## cubic MgAgP (magnesium silver phosphide) (space group F-43m, No. 216), neutral phosphorus-on-magnesium antisite (P_Mg), 24-site supercell, all Δμ = 0 relative to the elemental phases
WC results
remark: doubtful: it includes the strain energy of another functional's geometry
formation energy E_f: 3.10 eV

## orthorhombic Y-Zr-Zn compound YZr5Zn6 (space group Immm, No. 71), (001) surface, 21.2 Å slab
HSE results
theoretical energy band gap: 0.00 eV

## Y3PdAl3Si2 (space group P-62m), (10-10) surface, 17.8 Å film
LDA results
remark: doubtful: it includes the strain energy of another functional's geometry
surface energy γ: 1.46 J m⁻²

## rhombohedral InGa3Sc2N6 (indium gallium scandium nitride) (space group R3, No. 146)
GGA-PBEsol results
formation enthalpy: -0.83 eV atom⁻¹

## triclinic CuSeO4 (space group P-1, No. 2)
HSE results
theoretical maximum bandgap in the neighbourhood of the Fermi energy: 3.769 eV
theoretical energy separation between the highest filled and lowest empty states: 3.769 eV
highest spin moment of any atom: 0.782 Bohr magnetons
measured: CuSeO4 (Pnma): ordered moment = 0.9 μB (for Cu, 7.2 K)

## hexagonal Sc6IrSb2 (scandium iridium antimonide) (space group P-62m, No. 189), (10-10) surface, 19.8 Å slab
r²SCAN+SOC results
mean density of states in a window of roughly ±0.2 eV centred on EF: 1.047 states/eV per atom

## trigonal HfZr4TiN6 (hafnium zirconium titanium nitride) (space group P3m1, No. 156)
HISS+SOC results
mean density of states in a window of roughly ±0.4 eV centred on EF: 0.275 states/eV per atom

## trigonal W3MoCrN5 (tungsten molybdenum chromium nitride) (space group P3m1, No. 156), substitutional tin on the molybdenum site (Sn_Mo), 1-in-4 replacement
GGA-PBEsol results
unit-cell edge length a: 2.830 angstrom
unit cell dimension c: 14.14 angstrom
mean distance between the dopant and its 6 nearest neighbours: 2.326 angstrom
relative variation of the volume per atom: 1.735 %

## rhombohedral Mg-Pt-Zn-Ga compound MgPt2Zn2Ga2 (space group R-3m, No. 166), neutral magnesium-on-gallium antisite (Mg_Ga), 28-site supercell, all Δμ = 0 relative to the elemental phases
SevenNet-l3i5 (machine-learned potential) results
formation energy E_f: -0.10 eV

## tetragonal Cr-Au-In compound CrAu6In (space group P4/mmm, No. 123), substitutional iron on the chromium site (Fe_Cr), 1-in-4 replacement
GGA-PBEsol results
remark: not the ground state
mean density of states in a window of roughly ±0.4 eV centred on EF: 0.483 states/eV per atom
spin polarization near the Fermi level: -11.28 %
net spin magnetization integrated over the cell: 14.99 Bohr magnetons
highest spin moment of any atom: 3.717 Bohr magnetons

## Fe6Ga2B (space group P31m), neutral Fe-on-Ga antisite, 27-atom cell
r²SCAN results
mean density of states in a window of roughly ±0.4 eV centred on EF: 0.496 states/eV per atom
spin polarization near the Fermi level: -48.86 %
net spin magnetization integrated over the cell: 48.31 Bohr magnetons
highest spin moment of any atom: 2.998 Bohr magnetons

## SrPd2Si2 (space group I4/mmm), (100) surface, 6.4 Å film
SevenNet-l3i5 (machine-learned potential) results
surface energy γ: 0.81 J m⁻²

## bcc W, substitutional lead impurity (Pb_W), 1-in-54 replacement
HSE results
remark: doubtful: it includes the strain energy of another functional's geometry
substitution energy: 3.09 eV

## monoclinic Hf2Ti2Se5Te3 (space group Pm, No. 6)
optPBE-vdW results
mean density of states in a window of roughly ±0.4 eV centred on EF: 0.382 states/eV per atom

## triclinic TlAsS2 (space group P-1, No. 2), nanosheet, number of layers: 1
LDA results
electron affinity (EA): 3.84 eV

## InGa2AlS6 (space group C2/c)
SevenNet-l3i5+D3(BJ) (machine-learned potential) results
lowest zone-center optical phonon frequency (negative if imaginary): 52.00 1/cm